According to r²SCANh, Ti4SrBa3O12 (space group R3m) (no spin) has an enthalpy of formation of -3.44 eV/atom.

At the DFT-r2SCAN level, Mo2VO6 (space group P42/mnm) shows a K_0 of 264 GPa.

At the DFT-r2SCAN level, Be5Co3 (space group Cmmm) shows an enthalpy of formation of -0.22 eV/atom.

At the DFT-r2SCAN level, Ga3MgCa(110) surface (space group I-4m2) shows a WF of 3.88 eV.

According to DFT-r2SCAN, Fe3Al13 (space group R3c) has a K_0 of 127 GPa.

At the a hydrogen-like model (on r²SCAN's band mass) level, substitutional Ga on the Sn site (GaSn) in orthorhombic zinc tin nitride (space group Pna21) (remark: a hydrogen-like estimate) shows an acceptor level above the VBM of 0.05 eV and a distance of the deepest charge transition level from the closer band edge of 0.05 eV.

At the r²SCAN+rVV10 level, Pt2YGe(301) surface (space group Pnma) shows a surface energy per unit area of 1.62 J/m^2.

According to DFT-r2SCAN, the (010) facet of lanthanum dititanate (La2Ti2O7) (space group Cmc21) has an EA (semi-local DFT) of 3.37 eV and a depth of the valence band maximum below the vacuum level in semilocal DFT of 6.73 eV.